Calculated properties

[r²SCAN+D3(BJ)] V2SeS3H2 (space group Pm, no. 6): harmonic mean of the directional hole effective masses = 1.809 m_e, optical transition energy (median) = 3.700 eV, mixing energy relative to VSe2H and VS2H in the R3m structure = -0.544 meV/atom